First-principles data

1. cubic BZO (Pm-3m): DFT (PBE) static dielectric constant 66; vs measured: static permittivity 40 (perovskite, ceramic)
2. AlRhTa2O8 (Imm2): DFT (PBEsol) (remark: doubtful) static dielectric constant 26
3. hafnium titanate (I41/a): DFT (PBEsol) static dielectric constant 31; vs measured: HfTiO4 (phase not stated): static permittivity 34.6 (ceramic, furnace-cooled (low) form)
4. Ca4Sb2Se (P-6m2): DFT (PBEsol) (remark: doubtful) static dielectric constant 16